a-ZrSiO4, reaction Zr-O + H2O → Zr-OH + H-O of one molecule with one Zr-O bond, at one 2.02 Å bond selected for low product energy, attacked Zr coordinated by 6 O, leaving O by 3 Zr, Zr–O–Zr angles of 92° and 159° to the breaking bond
functional: rev-vdW-DF2 on r2SCAN+rVV10 geometries
remark: not checked against measurements; a learned potential made the glass; other bonds change too; the search is unsure in glasses with a metal
reactant complex energy with respect to the isolated molecule and the empty glass: -0.88 eV

ruthenium (Fm-3m), Y on Ru's site at the intrinsic stacking fault on (111)
functional: r2SCAN (VASP)
net atomic charge of Y from Bader analysis, site nearest the fault plane: 1.4 e
d_min(Y–Ru) at the site closest to the fault plane: 2.751 Å
off-center displacement of Y at the site closest to the fault plane: 0.09 Å
Bader charge of Y far from the fault: 1.5 e
minimum Y–Ru distance far from the fault plane: 2.801 Å
off-site shift Δr(Y) at a site remote from the fault: 0.00 Å

C6H9N3O2 dissolved in water, singlet, protonated at amine N and ring N; ligand, in any protonation state: L-histidinate
functional: B3LYP-D4/C-PCM with no outer waters
bond distance d(N–H) for the H with the most positive atomic charge: 1.027 Å
vibrational zero-point energy: 424.7 kJ/mol

gas-phase ligand exchange between WOCl4 and SiH3N(CH3)2 to form WO(N(CH3)2)Cl3 and SiH3Cl
functional: PW6B95-D3(BJ)//ωB97X-D3(BJ)
remark: not checked against measurements
enthalpy change from reactants to products at 298 K: -65.0 kJ/mol